First-principles data

Sc3Ge6SbTe12 (space group No. 2) by r2SCAN+rVV10 -> volume 29.0 Å³ per atom
Ba2CO4 (space group No. 62) by DFT (r2SCAN) -> volume 14.1 Å³ per atom
CsTaMo3Se6S2 (space group No. 187) by r2SCAN+rVV10 -> volume 27.4 Å³ per atom
Ti5CN4 (space group R-3m) by DFT (r2SCAN) -> volume 9.6 Å³ per atom
Ni5ZnGe3 (space group No. 193) by DFT (r2SCAN) -> volume 11.9 Å³ per atom
LiNi5Sn3 (space group Cmcm) by DFT (r2SCAN) -> volume 13.8 Å³ per atom
K2HfO2(O2) (space group No. 15) by DFT (r2SCAN) -> volume 16.5 Å³ per atom
Ba4La2Fe3GaO12F2 (space group No. 51) by r2SCAN+U -> volume 14.2 Å³ per atom